[DD-PBE0] H_i in low-density a-InGaZnO4 (ρ = 5.24 g/cm³), E_F = E_C, 32 sampled sites capable of trapping electrons (remark: a learned potential made the glass): site fraction with stable q = -1 = 56 %, site fraction with stable q = +1 = 44 %